Task: estimate the rev-vdW-DF2//r2SCAN+rVV10 result for the reaction Ca(CO)2* + 2 F* → Ca vacancy + CaF2(CO)2(g) at a top Ca atom (originally bonded to 7 F) on (111) facet of CaF2 (1.52 nm² surface cell) (remark: not checked against measurements; a state may be metastable).
Answer: desorption energy of the etch product 2.84 eV

Task: estimate the HSE06 on r2SCAN geometries result for thallium replacing silicon at the Shockley partial of 30° character in cubic elemental silicon (space group #227) (Burgers vector 1/6⟨112⟩, line along ⟨110⟩, glide plane (111), core structure: glide set, with its core atoms paired along the line, one defect per 15.4 Å of line) (remark: the same calculation in r2SCAN missed its lab check).
Answer: binding energy to the dislocation (positive if they attract, charge -1) 0.53 eV, binding energy to the dislocation (positive if they attract, charge +1) 1.02 eV and binding energy to the dislocation (positive if they attract, charge 0) 0.80 eV